First-principles data

According to PET-OMat-S (machine-learned potential), copper substituting for scandium in wolframite-type scandium tantalate (1 in 4) has a substitution energy E_sub of 8.9 eV. At the N12 level, gold substituting for iridium in MgScIrNi (space group F-43m, No. 216) (1 in 8) (remark: doubtful: it includes the strain energy of another functional's geometry) shows a substitution energy E_sub of 0.3 eV. At the PET-OMat-S (machine-learned potential) level, ordered CaAg₂Sn₁.₅Ge₀.₅ (space group Amm2, No. 38) shows a formation enthalpy of -0.3 eV per atom. At the optB88-vdW level, Ti2PS2 (space group R-3m) shows a calculated band gap of 0.0 eV. At the r2SCAN level, Se substituting for S (next to 2 Nb and 1 W) in a sheet of NbWSnS6 (1 in 30) shows a work function φ of 5.9 eV. According to r2SCAN, a neutral magnesium vacancy defect (next to 1 Ga, 10 Mg and 1 Sn) in Mg₁₄GaSn (space group P-6m2, No. 187) (32-atom cell) has a density of states within about 0.4 eV of the Fermi energy of 0.395 states/eV per atom. At the PBEsol level, Ba2MgZnGe2 (space group C2/m) shows a formation enthalpy of -0.5 eV per atom. At the HISS+SOC level, a sheet of InAlS3 (space group C2/m) (2 layers) shows an ionisation energy of 8.0 eV.